DFT results

Formula	Symmetry	System	Theory	Remark	Initial-state Si 2p binding-energy shift from the perfect crystal (mean over 2 atoms 2.1 Å from the defect's centre) [eV]	Initial-state Si 2p binding-energy shift from the perfect crystal (mean over 2 atoms 3.1 Å from the defect's centre) [eV]	Initial-state Si 2p binding-energy shift from the perfect crystal (mean over 2 atoms 3.5 Å from the defect's centre) [eV]
beta-trisilicon tetranitride	P63/m	Ti_Si–V_N complex, charge q = -1, host site N (CN 3, d(N–Si) = 1.73 Å)	r²SCAN	such values missed their lab check; the frozen core may make Si's shifts 10 to 20% too large	-1.23	-0.68	-0.76